Simulation summary

Crystal  System  Theory  R_Se–Cl [Å]  R_Se–N [Å]
gaseous SeCl(NiPr2)⁻  doublet, in loosely held pieces, anion of: chloro(diisopropylamido)selenium  ωB97X-D3(BJ)  6.110  1.777